1. cleavage of Si-O in Si(CH₂OH)(OH)₂-OSiH₃ by F⁻ in water, Si(CH₂OH)(OH)₂-OSiH₃ being a cluster model of either a low-k film or a silane monolayer, with 3 extra explicit water molecules and 1 M etchant, via an associative route: ωB97M-V/C-PCM//B3LYP-D4 (remark: this method missed its lab check; the change with temperature is unreliable) per-bond log10 TST rate (rate in s⁻¹) for 1 M etchant at T = 80 °C 3.5
2. the aqueous cleavage of the Zr-N bond of ZrF3-NH2 (a cluster model of the oxidised surface of a nitride of Zr) by H2O2 (keeping its O-O bond), 3 further explicit waters, etchant at 1 mol/L, a path on which the metal first binds the new group: PBE0-D3(BJ)/SMD//B3LYP-D4 (remark: this method missed its lab check; the change with temperature is unreliable; the metal has fewer neighbors than in many solids, so may react far more easily than its film; the metal may hold too few waters; ωB97M-V's barriers on metals are below measured ones) per-bond log10 TST rate (rate in s⁻¹) for 1 M etchant at T = 80 °C 4.4
3. wet-chemical Ge-Si bond oxidation in SiGe (GeH(SiH₃)₂-SiH₃ cluster) by aqueous H₂O₂ containing NH₃, extra explicit H2O: 3, etchant: 1 M and preassociated, oxidation: multistep: PBE0-D3(BJ)/SMD//B3LYP-D4 (remark: this method missed its lab check; the change with temperature is unreliable; ωB97M-V's barriers for Ge and SiGe are far above those from measured etch rates) log10 of the Eyring rate constant per bond (s⁻¹) at 80 °C and 1 M preassociated etchant 0.7
4. the aqueous cleavage of the Sn-N bond of SnF3-NHSn(OH)3 (a cluster model of the oxidised surface of a nitride of Sn) by HCl, 3 further explicit waters, etchant at 1 mol/L, its parts already together, a path on which the metal first binds the new group: r²SCAN-D4/SMD//B3LYP-D4 (remark: this method missed its lab check; the change with temperature is unreliable; rough, as its top isn't a saddle; the metal has fewer neighbors than in many solids, so may react far more easily than its film; the metal may hold too few waters; ωB97M-V's barriers on metals are below measured ones; forms with a further bridge, which can be much lower, were left out) log10 of the Eyring rate constant per bond (s⁻¹) at 80 °C and 1 M preassociated etchant -1.8